1. Ag2GeO3(1 0 0) surface (Cmc21, #36), 4.8 Å thin film: MS-PBEl (remark: doubtful: it includes the strain energy of another functional's geometry) E_surf 0.13 J m⁻²